Computed values

Formula  Symmetry  System  Theory  Result
Au-Al compound AuAl2  Fm-3m, cubic  unsupported 0.8-nm-thick nanosheet with (100) faces, made, 5 atomic layers, symmetric Al termination  RPBE on rescaled r²SCAN geometries  density of states at the Fermi level 0.641 states/(eV atom)
W  Im-3m, cubic  unsupported 1.12-nm-thick nanosheet with (110) faces, made, 5 atomic planes, ordered array of 7 H adatoms per nm² on the upper surface  RPBE on rescaled r²SCAN geometries  Fermi-level DOS normalized per conductor atom 0.739 states/(eV atom)
Ru-Al compound RuAl  Pm-3m, cubic  randomly distributed Ga_Al substitutional defects, c = 6.1/100 per lattice site, or 12% relative to Al sites only  r²SCAN on PBEsol geometries  density of states at the Fermi level 0.74 states/(eV atom)
Os-Al compound OsAl  Pm-3m, cubic  unsupported 4.03-nm-thick nanosheet with (110) faces, made, thickness of 19 atomic planes  r2SCAN  density of states at the Fermi level 0.656 states/(eV atom)